[a search for hops corrected in HSE06 (with a learned potential, which alone relaxed some or all structures)] y-YDS, ion: Cu, by: interstitial, directions: 1: migration barrier for interstitial Cu along the easiest path, by HSE06 = 0.87 eV
[a search for hops corrected in HSE06 (with a learned potential, which alone relaxed some or all structures)] pyrochlore holmium dititanate: migration barrier for interstitial Cu along the easiest path, by HSE06 = 1.175 eV
[HSE06 (on a learned potential's structures, which DFT didn't relax again where its forces were small, with any size correction from that potential's own relaxations, and in HSE06's lattice)] BiNb3O9 (space group P21/m): migration barrier for interstitial Cu along the easiest path, by HSE06 = 0.922 eV
[a search for hops corrected in HSE06 (with a learned potential, which alone relaxed some or all structures)] Sc3AlO6 (space group R-3, No. 148), ion: Cu, by: interstitial, directions: 1: migration barrier for interstitial Cu along the easiest path, by HSE06 = 1.373 eV